Computed values

HSE06 gives Co4SiGe3 (space group R3, #146) (+2% (0001) biaxial strain) (remark: doubtful: the step to a band edge, which was taken from another method's bands, may not hold here) a calculated band gap of 0.00 eV. PBEsol gives Ta3TiC4 (space group Cmmm) a mean density of states in a window of roughly ±0.2 eV centred on E_F of 0.313 states/eV per atom. LDA predicts that AlYO3 (space group R-3c, #167) has a calculated band gap of 5.06 eV. PET-OMat-S (machine-learned potential) predicts that Pd6CoPt (space group R-3m, #166) (remark: without LO-TO splitting) has a maximum zone-center phonon frequency (no LO-TO splitting) of 195 cm-1. PBE gives V2CdBa3O9 (space group P-3m1, #164) (at the lattice parameters of Ba3CdTa2O9) a conduction-band effective mass of 1.57 m_e. PW91 gives AgLiH2O2 (space group Pma2, #28) (under an applied pressure of 6 GPa) (remark: doubtful) a volume per atom of 8.5 Å3/atom. SevenNet-0 (machine-learned potential) gives CrVTiN3 (space group P3m1, #156) (remark: doubtful: it relaxed to a cell whose proportions differ from the given one's by over 8%) an enthalpy of formation of -1.09 eV atom⁻¹. PBEsol predicts that InBN2 (space group P3m1, #156) has a density ρ of 6.143 g/cm^3, a mean NN distance of 1.702 Å, a cell parameter a of 3.040 Å, a c of 5.189 Å and a ⟨d_NN⟩ (B site, 4-fold coordination) of 1.739 Å.